DFT results

monoclinic ordered GaSb₀.₁P₀.₉ (space group Cm, no. 8)
functional: r2SCAN+rVV10
K_0: 85 GPa

trigonal NiPd₂Te₃Se₃ (space group P31m, no. 157)
functional: r2SCAN+rVV10
K_0: 67 GPa